Simulation summary

Nb2Zn3Ga (space group R-3m) was studied in r²SCAN, where its nearest neighbours (Zn–Zn) equals 2.49 Å, its nearest neighbours (Zn–Ga) equals 2.52 Å and its nearest neighbours (Nb–Ga) equals 2.92 Å.
orthorhombic Hf2Zr3In3 (space group Immm) was studied in r²SCAN, where its states at the Fermi level equals 0.70 per eV per atom.